First-principles data

the In adatom defect in free-standing monolayer h-BN was studied in rev-vdW-DF2 (remark: the conduction band edge is a weakly bound state; such values missed their lab check), where its transition level ε(0/1+) measured down from the CBM equals 2.61 eV.

O-vacancy defect in a-In-Ga-Zn-O of metal composition In:Ga:Zn = 1:3:6 (atomic) (model 5 (154 atoms/cell)) was studied in HSE06 (relaxed in HSE06) (remark: a learned potential made the glass; not checked against measurements; the RPA puts such levels lower in energy), where its +2/0 transition level depth below the conduction band edge, from the global-minimum site of each charge state equals 0.05 eV.

Within HISS, F_O in amorphous In-Ga-Zn-O (In:Ga:Zn = 4:2:3) (oxygen position formerly bound to one gallium (1.85 Å) and two indium atoms (2.09, 2.14 Å)) (remark: a learned potential made the glass; not checked against measurements; one site in one model) is found to have a transition level ε(1-/1+) measured down from the CBM of -0.32 eV.

Within HSE06 (relaxed in HSE06), O interstitial in 1:2:1 (In:Ga:Zn) amorphous In-Ga-Zn oxide (site relaxing to a peroxide at q = 0, d(O–Zn) = 2.03 Å and d(O–In) = 2.17 Å on the first O, d(O–In) = 2.18, 2.25, 2.52 Å on the second) (remark: a learned potential made the glass; not checked against measurements, and a related check on crystals missed; one site in one model) is found to have a transition level ε(1-/0) measured down from the CBM of 1.24 eV, a transition level ε(2-/1-) measured down from the CBM of 1.67 eV, a transition level ε(2-/0) measured from the VBM of 1.31 eV, a transition level ε(1-/0) measured from the VBM of 1.52 eV and a transition level ε(2-/1-) measured from the VBM of 1.10 eV.

substitutional Cl at the O site in low-density amorphous InGaZnO4 (ρ = 4.75 g/cm³) (on the oxygen site formerly bound to gallium at 1.88 Å, zinc at 2.01 Å and indium at 2.26 and 2.45 Å) was studied in HSE06 (relaxed in HSE06) (remark: a learned potential made the glass; not checked against measurements; one site in one model), where its transition level ε(1-/1+) measured down from the CBM equals 0.12 eV.

Within r2SCAN, O interstitial in 2:1:3 (In:Ga:Zn) amorphous In-Ga-Zn oxide (at a site where it rests at charge 0 as a peroxide ion, with O bonded to Zn at 1.95 Å, Zn at 1.97 Å, Zn at 2.43 Å, and O bonded to Zn at 1.95 Å, In at 2.22 Å) (remark: a learned potential made the glass; not checked against measurements, and a related check on crystals missed; the RPA puts such levels lower in energy; one site in one model) is found to have a transition level ε(2-/0) measured down from the CBM of 0.69 eV.

Within DD-PBE0, substitutional N on the O site in amorphous In-Ga-O (In:Ga = 3:1) (oxygen position formerly bound to one gallium (1.82 Å) and two indium atoms (2.23, 2.24 Å)) (remark: a learned potential made the glass; not checked against measurements, and a related check on crystals missed; a single hole may be bound too weakly; one site in one model) is found to have a transition level ε(0/1+) measured down from the CBM of 0.74 eV, a transition level ε(1-/0) measured down from the CBM of 0.85 eV, a transition level ε(0/1+) measured from the VBM of 2.26 eV and a transition level ε(1-/0) measured from the VBM of 2.16 eV.

N_O in amorphous In-Ga-Zn-O (In:Ga:Zn = 2:1:1) (at the oxygen site whose three bonds to indium measured 2.02, 2.06 and 2.12 Å before defect formation) was studied in HSE06 (relaxed in HSE06) (remark: a learned potential made the glass; not checked against measurements, and a related check on crystals missed; the RPA puts such levels lower in energy; one site in one model), where its transition level ε(1-/1+) measured down from the CBM equals 0.51 eV.

Within HSE06, N on O's site in amorphous In2O3 (at an O site originally bonded to In at 2.04 Å, In at 2.05 Å, In at 2.10 Å) (remark: a learned potential made the glass; not checked against measurements, and a related check on crystals missed; the RPA puts such levels lower in energy; one site in one model; may include the glass's own relaxation) is found to have a transition level ε(1-/1+) measured down from the CBM of 0.08 eV.

O interstitial in 2:1:2 (In:Ga:Zn) amorphous In-Ga-Zn oxide (site forming a peroxide in charge state 0, one O bonded to Zn (2.00 Å) and In (2.14 Å), the other to Zn (1.93 Å) and In (2.27 Å)) was studied in DD-PBE0 (remark: a learned potential made the glass; not checked against measurements, and a related check on crystals missed; one site in one model), where its transition level ε(2-/0) measured down from the CBM equals 0.72 eV and its transition level ε(2-/0) measured from the VBM equals 2.44 eV.

O_i defect in amorphous In-Zn oxide, cation ratio In:Zn = 1:2 (at a site where it rests at charge 0 as a peroxide ion, with O bonded to Zn at 2.05 Å, Zn at 2.05 Å, Zn at 2.09 Å, and O bonded to Zn at 2.04 Å, In at 2.19 Å) was studied in HSE06 (relaxed in HSE06) (remark: a learned potential made the glass; not checked against measurements, and a related check on crystals missed; the RPA puts such levels lower in energy; one site in one model), where its transition level ε(2-/0) measured down from the CBM equals 0.65 eV.

a peroxo defect of charge +2 arising from hole self-trapping in noncrystalline In-Ga oxide (In:Ga molar ratio 1:2) (on atoms up to a few Å from a valence-band-edge O atom initially bound to Ga (1.84 Å), Ga (1.88 Å) and Ga (1.96 Å)) was studied in HSE06 (remark: a learned potential made the glass; not checked against measurements, and a related check on crystals missed; one site in one model), where its transition level ε(0/2+) measured down from the CBM equals 1.97 eV and its transition level ε(0/2+) measured from the VBM equals 1.08 eV.

O-vacancy defect in a-In-Ga-Zn-O of metal composition In:Ga:Zn = 5:1:6 (atomic) (model 3 (162 atoms/cell)) was studied in HSE06 (relaxed in HSE06) (remark: a learned potential made the glass; not checked against measurements; the RPA puts such levels lower in energy), where its +2/0 transition level depth below the conduction band edge, from the global-minimum site of each charge state equals -0.43 eV.

O_i defect in amorphous In-Zn oxide, cation ratio In:Zn = 5:1 (site whose q = 0 relaxed structure is a peroxide, In–O distances 2.13 and 2.21 Å to one O and 2.14, 2.33 and 2.63 Å to its partner) was studied in r2SCAN (remark: a learned potential made the glass; not checked against measurements, and a related check on crystals missed; a single hole may be bound too weakly; one site in one model), where its transition level ε(1-/0) measured down from the CBM equals -0.16 eV, its transition level ε(2-/1-) measured down from the CBM equals 0.51 eV, its transition level ε(1-/0) measured from the VBM equals 0.85 eV and its transition level ε(2-/1-) measured from the VBM equals 0.19 eV.

Within HISS, interstitial O in amorphous In-Ga-Zn oxide (In:Ga:Zn = 3:1:2) (at a site where it rests at charge 0 as a peroxide ion, with O bonded to In at 2.12 Å, In at 2.20 Å, and O bonded to Zn at 2.03 Å, In at 2.19 Å, In at 2.27 Å) (remark: a learned potential made the glass; not checked against measurements, and a related check on crystals missed; one site in one model) is found to have a transition level ε(2-/0) measured down from the CBM of 1.06 eV and a transition level ε(2-/0) measured from the VBM of 2.12 eV.

interstitial H in amorphous Ga-Zn oxide (Ga:Zn = 1:1) (mean over samples) was studied in r2SCAN (remark: a learned potential made the glass; not checked against measurements; the RPA puts such levels lower in energy), where its level depth E_C − ε(+1/-1) with each charge at its own most stable site (charge -1 limited to the hydride form) equals -0.46 eV and its +1/-1 transition level depth below the conduction band edge, from the global-minimum site of each charge state equals -0.43 eV.

Within HSE06, interstitial O in amorphous In-Zn oxide (In:Zn = 1:1) (at a site where it rests at charge 0 as a peroxide ion, with O bonded to Zn at 2.12 Å, In at 2.19 Å, and O bonded to In at 2.25 Å, In at 2.34 Å, In at 2.55 Å) (remark: a learned potential made the glass; not checked against measurements, and a related check on crystals missed; the RPA puts such levels lower in energy; one site in one model; includes a lasting rearrangement of the glass) is found to have a transition level ε(2-/0) measured down from the CBM of 0.38 eV.

Within HISS, substitutional N on the O site in amorphous Ga-Zn-O (Ga:Zn = 1:5) (O site originally coordinated by Ga (1.87 Å) and three Zn (2.02, 2.03 and 2.12 Å)) (remark: a learned potential made the glass; not checked against measurements, and a related check on crystals missed; a single hole may be bound too weakly; one site in one model) is found to have a transition level ε(0/1+) measured down from the CBM of 1.81 eV, a transition level ε(1-/0) measured down from the CBM of 1.32 eV, a transition level ε(0/1+) measured from the VBM of 1.59 eV and a transition level ε(1-/0) measured from the VBM of 2.08 eV.

Within HISS, N_O in amorphous In-Ga-Zn-O (In:Ga:Zn = 2:2:1) (at the oxygen site bound to gallium at 1.85 and 1.86 Å and to indium at 2.25 Å before defect formation) (remark: a learned potential made the glass; not checked against measurements, and a related check on crystals missed; a single hole may be bound too weakly; one site in one model) is found to have a transition level ε(0/1+) measured down from the CBM of 1.80 eV, a transition level ε(1-/0) measured down from the CBM of 0.88 eV, a transition level ε(0/1+) measured from the VBM of 1.58 eV and a transition level ε(1-/0) measured from the VBM of 2.50 eV.

an O vacancy in amorphous In-Ga-Zn oxide (In:Ga:Zn = 1:4:1) (mean over samples) was studied in HSE06 (relaxed in HSE06) (remark: a learned potential made the glass; not checked against measurements; the RPA puts such levels lower in energy), where its +2/0 transition level depth below the conduction band edge, from the global-minimum site of each charge state equals 0.14 eV.

Within r2SCAN, Cl_O in amorphous In-Ga-Zn-O (In:Ga:Zn = 2:3:1) (at the oxygen site bound to gallium at 1.84 and 1.87 Å and to indium at 2.07 Å before defect formation) (remark: a learned potential made the glass; not checked against measurements; one site in one model; the ion has left its site, so it's more like an interstitial near a neutral vacancy; includes a lasting rearrangement of the glass) is found to have a transition level ε(1-/1+) measured down from the CBM of -0.63 eV.

an O vacancy holding one H in amorphous In-Zn oxide (In:Zn = 1:5) (mean over sites) was studied in HISS (remark: a learned potential made the glass; not checked against measurements; leaves out sites that trap nothing, so probably too deep for the whole film; some of its traps are shallow in r2SCAN, and may ionise in a larger cell), where its transition level ε(1-/1+) measured down from the CBM equals -0.60 eV and its E_C − ε(+1/-1) after any downhill hop in each charge state equals -0.63 eV.

Within HISS, an interstitial O2 molecule in a-InGaZnO of composition In:Ga:Zn = 4:1:1 (cavity-adjacent site, triplet η¹-O2 on In when q = 0, r(In–O) = 2.49 Å, terminal O not metal-coordinated) (remark: a learned potential made the glass; not checked against measurements, and a related check on crystals missed; one site in one model; includes a lasting rearrangement of the glass) is found to have a transition level ε(1-/0) measured down from the CBM of 1.12 eV and a transition level ε(2-/1-) measured down from the CBM of 1.23 eV.

Within r2SCAN, O interstitial in 1:1:2 (In:Ga:Zn) amorphous In-Ga-Zn oxide (at a site where it rests at charge 0 as a peroxide ion, with O bonded to Zn at 1.98 Å, In at 2.30 Å, In at 2.33 Å, and O bonded to Zn at 2.05 Å, Zn at 2.30 Å) (remark: a learned potential made the glass; not checked against measurements, and a related check on crystals missed; a single hole may be bound too weakly; one site in one model) is found to have a transition level ε(2-/1-) measured down from the CBM of 0.84 eV and a transition level ε(2-/1-) measured from the VBM of 0.48 eV.

Within r2SCAN, N_O in amorphous In-Ga-Zn-O (In:Ga:Zn = 3:2:1) (on the oxygen site formerly bound to gallium at 1.89 Å, zinc at 1.94 Å and indium at 2.18 and 2.49 Å) (remark: a learned potential made the glass; not checked against measurements, and a related check on crystals missed; the RPA puts such levels lower in energy; one site in one model) is found to have a transition level ε(1-/1+) measured down from the CBM of 0.76 eV.

substitutional Cl on the O site in amorphous In-Zn-O (In:Zn = 2:1) (O site, originally CN = 4 with r(O–In) = 2.07, 2.15, 2.23, 2.52 Å) was studied in HSE06 (relaxed in HSE06) (remark: a learned potential made the glass; not checked against measurements; one site in one model; the ion has left its site, so it's more like an interstitial near a neutral vacancy; includes a lasting rearrangement of the glass), where its transition level ε(1-/1+) measured down from the CBM equals -0.94 eV.

N_O in amorphous In-Ga-Zn-O (In:Ga:Zn = 5:1:3) (O site originally coordinated by Zn (2.10 Å) and three In (2.10, 2.12 and 2.33 Å)) was studied in DD-PBE0 (remark: a learned potential made the glass; not checked against measurements, and a related check on crystals missed; one site in one model), where its transition level ε(1-/1+) measured down from the CBM equals 1.29 eV and its transition level ε(1-/1+) measured from the VBM equals 1.71 eV.

Within HSE06, substitutional N on the O site in amorphous Ga-Zn-O (Ga:Zn = 5:1) (at the oxygen site whose three bonds to gallium measured 1.86, 1.89 and 1.98 Å before defect formation) (remark: a learned potential made the glass; not checked against measurements, and a related check on crystals missed; a single hole may be bound too weakly; one site in one model; may include the glass's own relaxation) is found to have a transition level ε(0/1+) measured down from the CBM of 1.92 eV, a transition level ε(1-/0) measured down from the CBM of 1.62 eV, a transition level ε(0/1+) measured from the VBM of 1.41 eV and a transition level ε(1-/0) measured from the VBM of 1.71 eV.

Within DD-PBE0, substitutional F on the O site in amorphous In-Ga-O (In:Ga = 1:5) (at the oxygen site bound to gallium at 1.84 and 1.87 Å and to indium at 2.09 Å before defect formation) (remark: a learned potential made the glass; not checked against measurements; one site in one model; includes a lasting rearrangement of the glass) is found to have a transition level ε(1-/1+) measured down from the CBM of 0.16 eV.

N on O's site in amorphous In-Zn oxide (In:Zn = 1:3) (at an O site originally bonded to Zn at 1.95 Å, Zn at 2.00 Å, Zn at 2.03 Å, In at 2.05 Å) was studied in HSE06 (remark: a learned potential made the glass; not checked against measurements, and a related check on crystals missed; the RPA puts such levels lower in energy; one site in one model), where its transition level ε(1-/1+) measured down from the CBM equals 0.74 eV.

Within HSE06, an O vacancy holding one H in amorphous In-Ga oxide (In:Ga = 1:1) (mean over 8 sites with 1 In + 2 Ga around the site) (remark: a learned potential made the glass; not checked against measurements; the RPA puts such levels lower in energy; some of its traps are shallow in r2SCAN, and may ionise in a larger cell) is found to have a transition level ε(1-/1+) measured down from the CBM of -0.80 eV and an E_C − ε(+1/-1) after any downhill hop in each charge state of -0.91 eV.

N on O's site in amorphous Ga2O3 (at an O site originally bonded to Ga at 1.79 Å, Ga at 1.86 Å, Ga at 1.98 Å) was studied in r2SCAN (remark: a learned potential made the glass; not checked against measurements, and a related check on crystals missed; the RPA puts such levels lower in energy; one site in one model), where its transition level ε(1-/1+) measured down from the CBM equals 1.52 eV.